Computed values

Calculations on wurtzite Al$_{0.67}$Sc$_{0.33}$N with 4.17% Ca and 4.17% Ti on the cation sublattice (fully relaxed, single Al$_{28}$Sc$_{16}$Ti$_{2}$Ca$_{2}$N$_{48}$ SQS, single domain) with PBEsol (remark: not checked against measurements) yield an elastic constant C$_{11}$ of 274 GPa, an elastic constant C$_{12}$ of 148 GPa, an elastic constant C$_{13}$ of 132 GPa, an elastic constant C$_{33}$ of 167 GPa and an elastic constant C$_{44}$ of 93 GPa.